## Ca4In3Sn (#123)
r²SCAN results
plasma frequency ω_p: 5.62 eV
root-mean-square Fermi velocity: 8.97 ×10⁵ m/s
λ × ρ_0: 14.4 ×10⁻¹⁶ Ω m²
lowest plasma frequency ω_p: 5.28 eV
largest principal plasma frequency: 5.78 eV
best-axis ρλ: 13.5 ×10⁻¹⁶ Ω m²

## Fe5Ge (#164)
r²SCAN results
heat of formation: -0.05 eV atom⁻¹